First-principles data

- the gas-phase reaction Zn(N(CH3)2)(C2H5) → ZnH(N(CH3)2) + C2H4: ωB97M(2)//PBE0-D3(BJ) (remark: not checked against measurements) molar reaction enthalpy at 298 K 103.7 kJ mol⁻¹
- insertion ZrCl₄(g) + SiCl₂(g) → Zr(SiCl₃)Cl₃(g): PW6B95-D3(BJ)//ωB97X-D3(BJ) (remark: the same calculation in ωB97M-V missed its lab check on transition metals' reaction enthalpies; the bond is only partly broken in the product) ΔH of reaction at 298 K -47.2 kJ mol⁻¹
- gas-phase formation of GaClF₂ and HF from GaF₃ and HCl by protonolysis: CCSD(T)//ωB97X-D3(BJ) ΔH of reaction at 298 K -33.6 kJ mol⁻¹
- gas-phase reaction WHBr5 → WBr4 + HBr: PBE0-D3(BJ) (remark: not checked against measurements) enthalpy change of the reaction at 298 K -12.4 kJ mol⁻¹, molar reaction entropy Δ_rS_m at 298 K and 1 bar 137 J/(mol K)